First-principles data

N12 gives a (110) slab of LaIr2Al3 (Cmcm) (6.2 Å thick layer) (remark: doubtful: it includes the strain energy of another functional's geometry) a surface energy σ of 1.82 J m⁻².
DFT (LDA) predicts that the (100) surface of Sr2Pd2Ga (Immm) (8.6 Å film) has a surface energy σ of 1.07 J m⁻².